The etch step (*Si)2(*SiH)Si(OH) + H2O(g) + NH3(g) → (*Si)2Si(OH)2 + *SiH2 + NH3(g) (H2O breaking the Si-Si dimer bond, with NH3 as the proton's relay) on Si(100)-(2×1), with one H on each dimer atom (1.18 nm² cell) was studied in HSE06-D3(BJ)//r2SCAN+rVV10 (remark: not checked against measurements), where its coadsorption energy of the two molecules before reaction (negative = bound) equals -0.92 eV, its reaction energy ΔE = E(separated products) − E(separated reactants) equals -0.98 eV, its reaction energy from the separated reactants to the adsorbed products, before desorption equals -1.55 eV and its desorption energy of the volatile product equals 0.58 eV. The etch step (*O)3GeF + HF(g) + H2O(g) → (*O)2GeF2 + *OH + H2O(g) (HF breaking the Ge-O back bond, with H2O as the proton's relay; Ge in place of the reacting Si atom) on α-cristobalite SiO2(101) with 4.9 single silanols per nm² (1.63 nm² cell) was studied in rev-vdW-DF2//r2SCAN+rVV10 (remark: not checked against measurements), where its coadsorption energy E_coads of both reactant molecules (negative = bound) equals -1.33 eV, its rxn energy (sep. reactants → sep. products, best site found) equals -0.25 eV and its reaction energy from separated reactants to adsorbed products equals -0.43 eV.